compound & system & theory & remark & net growth per cycle of molybdenum at a deposition temperature of 100 °C [atoms/nm²] \\
\hline
thermal ALD of Mo on Mo(110) using CpMo(CO)3H followed by CH$_{3}$CH(CH$_{3}$)OH & doses: 10 Pa for 2 s then 100 Pa for 10 s, with 5 s purges & a mean-field microkinetic model on RPBE//rev-vdW-DF2 (worse than guessing on published processes) & this model missed its lab check; the model has no sink for the precursor's carbon, so any that stays limits growth; no growth of Mo, with solid C favoured; that may be false, as this functional puts deposition too far uphill; not yet steady & 0.0075 \\